Ta₃TiVC₅ (tantalum titanium vanadium carbide) [I4mm], (110) slab, 6.6 Å slab by HSE06 => E_vac − EF 3.54 eV